Q: What does r2SCAN+U give for a configurationally random alloy of Ni0.938Cr0.062O (space group No. 225)?
A: The ΔHf is -1.25 eV atom⁻¹.

Task: estimate the r2SCAN+rVV10 result for PuSe2Br2 (space group No. 2).
Answer: ΔHf -1.33 eV atom⁻¹

Q: What does r2SCAN+rVV10 give for a configurationally random alloy of (As0.875Ni0.125)2Se3 (space group No. 14)?
A: The ΔHf is -0.09 eV atom⁻¹.

Q: What does r2SCAN+rVV10 give for NaAg2CeCl8 (space group No. 10)?
A: The ΔHf is -1.54 eV atom⁻¹.

Task: estimate the r2SCAN+U result for a configurationally random alloy of Ca0.375Y0.625VO3 (space group No. 62).
Answer: ΔHf -3.16 eV atom⁻¹

Q: What does r2SCAN+rVV10 give for GdOAt (space group No. 129)?
A: The ΔHf is -2.86 eV atom⁻¹.

Q: What does DFT-r2SCAN give for CuBSeS (space group Cc)?
A: The ΔHf is -0.31 eV atom⁻¹.

Task: estimate the DFT-r2SCAN result for a random alloy of CaLu0.75Al1.25O4 (space group Pnma).
Answer: ΔHf -3.35 eV atom⁻¹

Q: What does DFT-r2SCAN give for a configurationally random alloy of Ca1.25Sr3.75Si3 (space group No. 140)?
A: The ΔHf is -0.49 eV atom⁻¹.

Task: estimate the DFT-r2SCAN result for Mo3S4 (space group P-1).
Answer: ΔHf -0.76 eV atom⁻¹

Q: What does DFT-r2SCAN give for a configurationally random alloy of Ir0.5Pd0.5Ge (space group No. 62)?
A: The ΔHf is -0.42 eV atom⁻¹.

Q: What does DFT-r2SCAN give for a configurationally random alloy of LaCu0.25Rh0.75Ge2 (space group No. 63)?
A: The ΔHf is -0.87 eV atom⁻¹.

Q: What does DFT-r2SCAN give for NdP (space group No. 225)?
A: The ΔHf is -1.79 eV atom⁻¹.

Task: estimate the DFT-r2SCAN result for a configurationally random alloy of Fe3B0.5C0.5 (space group No. 62).
Answer: ΔHf 0.01 eV atom⁻¹

Task: estimate the r2SCAN+rVV10 result for Po (space group Pm-3m).
Answer: ΔHf 0.00 eV atom⁻¹

Q: What does r2SCAN+rVV10 give for Tl2AgSrBr5 (space group Cmc21)?
A: The ΔHf is -1.31 eV atom⁻¹.